amorphous HfSiO4, holes trapped by the film itself, mean over sites; HSE06 (remark: this method failed its lab check; a learned potential made the glass); transition level above valence band (+2/+1) 0.95 eV; transition level below conduction band (+2/+1) 4.99 eV; transition level above valence band (+1/0) 0.82 eV; transition level below conduction band (+1/0) 5.11 eV; transition level above valence band (+2/0) 0.89 eV; transition level below conduction band (+2/0) 5.05 eV